crystal & symmetry & system & theory & remark & result \\
\hline
zinc-blende ZnSe & F-43m & Li on Zn's site next to interstitial H, charge 0, atom: Se with 1 Li at 2.39 Å and 3 Zn at 2.41 to 2.43 Å, 2.4 Å from the defect & r2SCAN ΔSCF & such values missed their lab check, which had only other elements & Se 3d XPS chemical shift relative to the defect-free host -0.35 eV; initial-state component of the selenium 3d XPS chemical shift, referenced to the defect-free host -0.46 eV; final-state term of the Se 3d CLS (referenced to the defect-free bulk) 0.11 eV \\
non-crystalline HfO2 on top of a single WSe2 monolayer & - & Se atom (bonded to 3 W at 2.51 to 2.52 Å; 3.1 Å from the defect's centre; 1.6 Å into the monolayer WSe2 from the interface) at an O dangling bond (backed by two Hf) with F in place of the O (charge 0; 1.4 Å into the amorphous HfO2 from the interface) in a stack & PBEsol ΔSCF on HSE06+D3(BJ) geometries & atoms' shifts narrowly missed their lab check; one small model of the interface & Se 3d BE shift with respect to the mean line of pristine 1L WSe2 -0.05 eV; initial-state part of the Se 3d shift (relative to the mean line inside the monolayer WSe2 without the defect) -0.05 eV; final-state (screening) part of the Se 3d shift (relative to the mean line inside the monolayer WSe2 without the defect) 0.00 eV \\